Simulation summary

| Crystal | System | Functional | Remark | Shortest edge of the pseudocubic cell [Å] | Middle edge of the pseudocubic cell [Å] | Longest edge of the pseudocubic cell [Å] |
|---|---|---|---|---|---|---|
| monoclinic (P21/c) HfO2 with La on 6.25% of the cation sites, Sc on 6.25% of the cation sites and compensating vacancies on 3.12% of the O sites | stress-free, one quasi-random Hf28La2Sc2O62 cell | DFT (LDA) | not checked against measurements | 5.087 | 5.152 | 5.223 |
| tetragonal (P42/nmc) ZrO2 with La on 6.25% of the cation sites and Nb on 6.25% of the cation sites | clamped to the polar phase's (001) plane at 0% biaxial strain, in its own lowest orientation, one quasi-random Zr28La2Nb2O64 cell | DFT-PBEsol | not checked against measurements | 5.086 | 5.103 | 5.278 |
| Hf0.5Zr0.5O2 with the monoclinic P21/c structure, Cd acceptors on 9.38% of the cation sublattice, O-site vacancies (4.69%) providing charge compensation | zero stress, one Zr15Hf14Cd3O61 special quasirandom structure (SQS) | r2SCAN+rVV10 | not checked against measurements | 5.151 | 5.169 | 5.304 |
| monoclinic Hf0.5Zr0.5O2 of space group P21/c doped with Y (3.12% of cation sites) and Ga (3.12% of cation sites), compensated by vacancies on 1.56% of O sites | zero stress, one Hf15Zr15YGaO63 special quasirandom structure (SQS) | DFT-r2SCAN | not checked against measurements | 5.143 | 5.197 | 5.322 |
| antipolar orthorhombic (Pbca) ZrO2 with La on 12.5% of the cation sites, Ce on 6.25% of the cation sites and compensating vacancies on 3.12% of the O sites | stress-free, one quasi-random Zr26La4Ce2O62 cell | DFT (LDA) | not checked against measurements; the antipolar phase is strongly distorted | 5.119 | 5.142 | 5.227 |
| tetragonal (P42/nmc) HfO2 with Si on 6.25% of the cation sites | clamped to the polar phase's (111) plane at +3% biaxial strain, in its own lowest orientation, one quasi-random Hf30Si2O64 cell | DFT (LDA) | not checked against measurements; the tetragonal cell is distorted, and is tetragonal only on average | 5.000 | 5.097 | 5.149 |
| Hf0.5Zr0.5O2 with the monoclinic P21/c structure, Al acceptors on 6.25% of the cation sublattice, O-site vacancies (1.56%) providing charge compensation | Hf15Zr15Al2O63 SQS supercell, one configuration, matched to the polar phase's (111) plane at +2% biaxial strain, own lowest-energy orientation | DFT-r2SCAN | not checked against measurements | 4.965 | 5.131 | 5.286 |
| P42/nmc ZrO2 containing 3.12 cation% La, 3.12 cation% Y and compensating vacancies on 1.56% of O sites | zero stress, one Zr30LaYO63 special quasirandom structure (SQS) | r2SCAN+rVV10 | not checked against measurements | 5.108 | 5.111 | 5.206 |
| tetragonal (P42/nmc) ZrO2 with Ba on 6.25% of the cation sites and compensating vacancies on 3.12% of the O sites | clamped to the polar phase's (001) plane at -2% biaxial strain, in its own lowest orientation, one quasi-random Zr30Ba2O62 cell | r2SCAN+rVV10 | not checked against measurements; the tetragonal cell is distorted, and is tetragonal only on average | 4.955 | 5.209 | 5.279 |
| tetragonal (P42/nmc) phase of HfO2 doped with Al on 12.5% of cation sites, with 3.12% of the O sites vacant for charge compensation | Hf28Al4O62 SQS supercell, one configuration, matched to the polar phase's (001) plane at -2% biaxial strain, own lowest-energy orientation | DFT-r2SCAN | not checked against measurements; the tetragonal cell is distorted, and is tetragonal only on average | 4.883 | 5.172 | 5.246 |
| t-phase ZrO2 (space group P42/nmc) with 6.25 cation% Ce | zero stress, one Zr30Ce2O64 special quasirandom structure (SQS) | DFT (LDA) | - | 5.051 | 5.056 | 5.123 |
| N-substituted m-phase Hf0.5Zr0.5O2 (P21/c) with an anion-site N fraction of 3.12% and a compensating O-vacancy fraction of 1.56% | zero stress, one Hf16Zr16O61N2 special quasirandom structure (SQS) | DFT-HSE06 | not checked against measurements | 5.145 | 5.187 | 5.312 |
| aluminum and tantalum co-doped ZrO2, monoclinic P21/c polymorph, 6.25% and 6.25% of cation sites respectively | zero stress, one Zr28Al2Ta2O64 special quasirandom structure (SQS) | DFT-r2SCAN | not checked against measurements | 5.123 | 5.157 | 5.338 |
| HfO2 with the monoclinic P21/c structure, Sm acceptors on 12.5% of the cation sublattice, O-site vacancies (3.12%) providing charge compensation | zero stress, one Hf28Sm4O62 special quasirandom structure (SQS) | DFT (LDA) | not checked against measurements | 5.111 | 5.174 | 5.256 |
| Hf0.5Zr0.5O2 with the monoclinic P21/c structure, Nd acceptors on 12.5% of the cation sublattice, O-site vacancies (3.12%) providing charge compensation | zero stress, one Hf14Zr14Nd4O62 special quasirandom structure (SQS) | DFT (LDA) | not checked against measurements | 5.133 | 5.199 | 5.269 |
| Hf0.5Zr0.5O2 in the orthorhombic Pbcn structure with 12.5% In and 12.5% Ta substitution on the cation sublattice | zero stress, one Hf12Zr12In4Ta4O64 special quasirandom structure (SQS) | DFT (LDA) | not checked against measurements | 4.906 | 5.140 | 5.623 |
| non-polar orthorhombic (Pbcn) HfO2 with W on 12.5% of the cation sites and charge-compensating vacancies on 6.25% of the cation sites | zero stress, one Hf26W4O64 special quasirandom structure (SQS) | r2SCAN+rVV10 | not checked against measurements | 4.863 | 5.191 | 5.709 |
| tetragonal (P42/nmc) phase of HfO2 doped with Al on 6.25% of cation sites, with 1.56% of the O sites vacant for charge compensation | Hf30Al2O63 SQS supercell, one configuration, matched to the polar phase's (111) plane at 0% biaxial strain, own lowest-energy orientation | r2SCAN+rVV10 | not checked against measurements; the tetragonal cell is distorted, and is tetragonal only on average | 5.044 | 5.050 | 5.195 |
| Si-doped antipolar orthorhombic Pbca Hf0.5Zr0.5O2 with 6.25% of the cation sites occupied by Si | zero stress, one Hf15Zr15Si2O64 special quasirandom structure (SQS) | DFT-PBEsol | not checked against measurements | 4.990 | 5.055 | 5.193 |
| tetragonal (P42/nmc) phase of ZrO2 doped with Zn on 3.12% of cation sites, with 1.56% of the O sites vacant for charge compensation | zero stress, one Zr31ZnO63 special quasirandom structure (SQS) | DFT-PBEsol | not checked against measurements | 5.072 | 5.072 | 5.171 |
| Ti-doped antipolar orthorhombic Pbca HfO2 with 25% of the cation sites occupied by Ti | zero stress, one Hf24Ti8O64 special quasirandom structure (SQS) | r2SCAN+rVV10 | not checked against measurements | 4.914 | 4.987 | 5.156 |
| tetragonal (P42/nmc) ZrO2 with In on 6.25% of the cation sites and Ta on 6.25% of the cation sites | stress-free, one quasi-random Zr28In2Ta2O64 cell | DFT-HSE06 | not checked against measurements | 5.074 | 5.076 | 5.226 |
| monoclinic HfO2 in P21/c symmetry with an Zr fraction of 75% on the cation sites, dopants occupying neighbouring cation planes in turn, the planes normal to c of the polar phase | supercell of Zr24Hf8O64, σ_ij = 0 for all components | DFT-PBEsol | - | 5.120 | 5.202 | 5.289 |
| tetragonal (P42/nmc) phase of ZrO2 doped with Y on 6.25% of cation sites, with 1.56% of the O sites vacant for charge compensation | Zr30Y2O63 SQS supercell, one configuration, matched to the polar phase's (001) plane at -2% biaxial strain, own lowest-energy orientation | DFT (LDA) | not checked against measurements | 4.931 | 5.081 | 5.116 |